Calculated properties

Crystal & Space group & System & Method & Remark & Result \\
\hline
wurtzite ZnO & - & Cu_Zn-Ga_Zn associate, charge +1, spin 1/2, about C1 symmetry, nucleus: O with 1 Ga at 1.84 Å, 2 Zn at 2.01 Å and 1 Cu at 2.20 Å, 2.2 Å from the atom with the most spin & PBEsol on HSE06 geometries & - & isotropic ¹⁷O hyperfine coupling a 3.96 MHz; axial ¹⁷O hyperfine coupling b (A∥ = a + 2b) 0.82 MHz; quadrupole coupling eQVzz/h of ¹⁷O -2.54 MHz; net spin on the atom (in its Voronoi cell) 0.004 electrons \\
corundum (Al2O3) & - & Y_Al-V_O associate, charge -1, spin 1/2, about C1 symmetry, nucleus: O with 4 Al at 1.84 to 2.05 Å, 2.99 Å from the atom with the most spin & PBEsol on HSE06 geometries & - & isotropic ¹⁷O hyperfine coupling a -55.0 MHz; axial ¹⁷O hyperfine coupling b (A∥ = a + 2b) -4.60 MHz; quadrupole coupling eQVzz/h of ¹⁷O 2.43 MHz; net spin on the atom (in its Voronoi cell) 0.040 electrons \\
α-quartz SiO2 & - & Al_Si-Na_i associate, charge -1, spin 1/2, about C1 symmetry, nucleus: O with 1 Si at 1.65 Å, 1 Al at 1.72 Å and 1 Na at 2.19 Å, 1.65 Å from the atom with the most spin & PBEsol on HSE06 geometries & this charge is never the stable one & isotropic ¹⁷O hyperfine coupling a -29.9 MHz; axial ¹⁷O hyperfine coupling b (A∥ = a + 2b) -3.05 MHz; quadrupole coupling eQVzz/h of ¹⁷O -4.29 MHz; net spin on the atom (in its Voronoi cell) 0.026 electrons \\
β-Ga2O3 & - & Al_Ga-Zn_Ga associate, charge +1, spin 1, on the Ga site with 4 O at a mean 1.84 Å and the Ga site with 6 O at a mean 2.00 Å, about C1 symmetry, nucleus: O with 2 Ga at 1.91 to 2.02 Å and 1 Zn at 2.00 Å, 3.13 Å from the atom with the most spin & hybrid DFT (HSE06) & - & isotropic ¹⁷O hyperfine coupling a -35.9 MHz; axial ¹⁷O hyperfine coupling b (A∥ = a + 2b) -54.5 MHz; quadrupole coupling eQVzz/h of ¹⁷O -9.26 MHz; field-gradient asymmetry η 0.34; net spin on the atom (in its Voronoi cell) 0.695 electrons; net s spin on the atom (in its PAW sphere) 0.014 electrons \\
monoclinic ZrO2 & - & Al_Zr-Y_Zr associate, charge -1, spin 1/2, about C1 symmetry, nucleus: O with 3 Zr at 2.11 to 2.17 Å and 1 O at 2.18 Å, 2.18 Å from the atom with the most spin & PBEsol on HSE06 geometries & this charge is never the stable one & isotropic ¹⁷O hyperfine coupling a -48.1 MHz; axial ¹⁷O hyperfine coupling b (A∥ = a + 2b) -62.8 MHz; quadrupole coupling eQVzz/h of ¹⁷O -5.31 MHz; net spin on the atom (in its Voronoi cell) 0.399 electrons \\
hexagonal La2O3 & - & Al_La-N_O associate, charge 0, spin 1/2, on the O site with 6 La at a mean 2.73 Å, about Cs symmetry, nucleus: O with 4 La at 2.34 to 2.41 Å, 3.0 Å from the atom with the most spin, mean of 2 alike & r²SCAN on HSE06 geometries & this charge is never the stable one; in a test radical the isotropic part was over 25% off the all-electron value & isotropic ¹⁷O hyperfine coupling a -0.40 MHz; axial ¹⁷O hyperfine coupling b (A∥ = a + 2b) -1.01 MHz \\
hafnon (HfSiO4) & - & Ti_Hf-V_Hf associate, charge -1, spin 1/2, about C1 symmetry, nucleus: O with 1 Si at 1.69 Å and 1 Hf at 2.36 Å, with the most spin & DD-PBE0 on HSE06 geometries & this charge is never the stable one & isotropic ¹⁷O hyperfine coupling a -43.9 MHz; axial ¹⁷O hyperfine coupling b (A∥ = a + 2b) -131 MHz; quadrupole coupling eQVzz/h of ¹⁷O -14.8 MHz; net spin on the atom (in its Voronoi cell) 0.884 electrons \\
cubic Y2O3 & Ia-3 & Zr on Y's site next to Zr on Y's site, charge -1, spin 1/2, on the Y site with 6 O at a mean 2.28 Å and the Y site with 6 O at a mean 2.28 Å, about C1 symmetry, nucleus: O with 1 Zr at 2.16 Å and 3 Y at 2.25 to 2.32 Å, 2.16 Å from the atom with the most spin & PBEsol on HSE06 geometries & - & isotropic ¹⁷O hyperfine coupling a -5.64 MHz; axial ¹⁷O hyperfine coupling b (A∥ = a + 2b) -3.10 MHz; quadrupole coupling eQVzz/h of ¹⁷O -0.73 MHz; net spin on the atom (in its Voronoi cell) 0.053 electrons \\
rutile TiO2 & P42/mnm & Hg on Ti's site, charge -1, spin 1/2, about Ci symmetry, nucleus: O with 3 Ti at 1.95 to 1.96 Å, 4.55 Å from the atom with the most spin, mean of 2 alike & PBEsol on HSE06 geometries & this charge is never the stable one & isotropic ¹⁷O hyperfine coupling a -2.25 MHz; axial ¹⁷O hyperfine coupling b (A∥ = a + 2b) -0.85 MHz; quadrupole coupling eQVzz/h of ¹⁷O 0.89 MHz; net spin on the atom (in its Voronoi cell) 0.006 electrons \\
zircon-type ZrSiO4 & - & Al_Si-Al_Si associate, charge -1, spin 1/2, about Cs symmetry, nucleus: O with 1 Al at 1.81 Å and 2 Zr at 2.22 to 2.34 Å, with the most spin & DD-PBE0 on HSE06 geometries & this charge is never the stable one & isotropic ¹⁷O hyperfine coupling a -46.8 MHz; axial ¹⁷O hyperfine coupling b (A∥ = a + 2b) -124 MHz; quadrupole coupling eQVzz/h of ¹⁷O -14.5 MHz; net spin on the atom (in its Voronoi cell) 0.838 electrons \\
ZrHfO4 & Pc & La_Hf-V_O associate, polar orthorhombic phase, Hf and Zr in alternate (001) planes, charge 0, spin 1/2, on the O site with 2 Hf and 1 Zr at a mean 2.11 Å, about C1 symmetry, nucleus: O with 1 Hf at 2.10 Å, 2 Zr at 2.13 to 2.26 Å and 1 La at 2.49 Å, 5.95 Å from the atom with the most spin & r²SCAN on HSE06 geometries & in a test radical the isotropic part was over 25% off the all-electron value & isotropic ¹⁷O hyperfine coupling a -8.73 MHz; axial ¹⁷O hyperfine coupling b (A∥ = a + 2b) -1.17 MHz \\
tetragonal TiSrO3 & - & Zn_Ti, charge -1, spin 1/2, about C1 symmetry, nucleus: O with 1 Ti at 1.82 Å, 1 Zn at 2.05 Å and 4 Sr at 2.68 to 2.84 Å, 2.93 Å from the atom with the most spin, mean of 2 alike & hybrid DFT (HSE06) & this charge is never the stable one; some of the distortion may be the host's own & isotropic ¹⁷O hyperfine coupling a -2.83 MHz; axial ¹⁷O hyperfine coupling b (A∥ = a + 2b) -1.87 MHz; quadrupole coupling eQVzz/h of ¹⁷O -1.11 MHz; field-gradient asymmetry η 0.16; net spin on the atom (in its Voronoi cell) 0.009 electrons; net p spin on the atom (in its PAW sphere) 0.009 electrons \\
monoclinic HfO2 & P21/c & Sn on Hf's site next to Y on Hf's site, charge 0, spin 1/2, about C1 symmetry, nucleus: O with 3 Hf at 2.16 to 2.20 Å and 1 O at 2.23 Å, with the most spin & DD-PBE0 on HSE06 geometries & - & isotropic ¹⁷O hyperfine coupling a -53.9 MHz; axial ¹⁷O hyperfine coupling b (A∥ = a + 2b) -93.8 MHz; quadrupole coupling eQVzz/h of ¹⁷O -9.60 MHz; net spin on the atom (in its Voronoi cell) 0.584 electrons \\
α-quartz GeO2 & P3121 & Hf_Ge-V_O associate, charge +1, spin 1/2, about C1 symmetry, nucleus: O with 2 Ge at 1.74 to 1.78 Å, 1.78 Å from the atom with the most spin & r²SCAN on HSE06 geometries & this charge is never the stable one; in a test radical the isotropic part was over 25% off the all-electron value & isotropic ¹⁷O hyperfine coupling a -33.2 MHz; axial ¹⁷O hyperfine coupling b (A∥ = a + 2b) -22.6 MHz \\
rock-salt MgO & - & Li_Mg-Ti_Mg associate, charge 0, spin 1/2, about Cs symmetry, nucleus: O with 1 Ti at 2.07 Å and 5 Mg at 2.12 to 2.20 Å, 2.07 Å from the atom with the most spin & DD-PBE0 on HSE06 geometries & - & isotropic ¹⁷O hyperfine coupling a 1.86 MHz; axial ¹⁷O hyperfine coupling b (A∥ = a + 2b) -0.27 MHz; quadrupole coupling eQVzz/h of ¹⁷O -0.42 MHz; net spin on the atom (in its Voronoi cell) -0.004 electrons \\